r2SCAN meta-GGA gives a v_Ga⁰ center in cubic Ag₃Ga₃Te₂O₁₂ in Ia3̄d a ΔM_tot per vacancy of 3 μ_B.
r2SCAN meta-GGA gives tetragonal Sc₁₅As₈ in P4̄m2 a magnetic moment of 0.00 μ_B/atom.
r2SCAN meta-GGA predicts that orthorhombic Sc₂Hf₃Sb₃ in Cmcm (remark: the magnetic order is undecided) has a magnetic moment of 0.00 μ_B/atom.
r2SCAN meta-GGA predicts that orthorhombic Ir₂Ga₂Ge in Pbcn (spin-restricted) has an E_f of -0.45 eV/atom.